Computed values

| Crystal | Space group | Case | Theory | Result |
|---|---|---|---|---|
| Bi | - | thin film exposing the (0001) face, thickness ~8 Å, Sn replacing the outermost Bi atoms | PBEsol | vacuum work function 4.32 eV |
| monoclinic Zr6CN5 | P2/m | V_Zr (q = 0) (site 2 of 4), 24-site supercell | PBEsol | average outward displacement of the defect's nearest neighbors 0.104 Å; largest displacement magnitude among host-lattice atoms 0.114 Å |
| trigonal MoSiC2 | P3m1 | Cr_Mo (site 2 of 2), substitution level 1/8 | PBE | lattice constant a 3.115 Å; length of lattice vector c 10.94 Å; doped-site bond distance d_avg, averaged over the 4 nearest neighbours 1.944 Å; lattice volume change on a per-atom basis -1.042 % |
| (010) orthorhombic Ga2AlAs3 surface | Imm2 | 18.1-Å-thick slab | PBE0@PBE | EA 3.62 eV |
| tetragonal SnSe2 | I-42d | P_Se, substitution level 1/20 | PBE | total spin magnetic moment of the cell 1 μB; max. atomic spin moment ms 0.433 μB |
| KNi2In9 | P6/mmm | - | PBEsol | density of states within about 0.4 eV of the Fermi energy 0.346 states/eV per atom |
| (11-20) trigonal InGaAlAs3 surface | P3m1 | 6.2-Å-thick slab | PBEsol | ionisation energy 5.13 eV |
| rhombohedral NaBiS2 | R-3m | - | r2SCAN | lattice constant a 4.044 Å; length of lattice vector c 20.25 Å; density 5.144 g/cm^3; mean nearest-neighbor separation 2.859 Å; smallest interatomic separation 2.838 Å |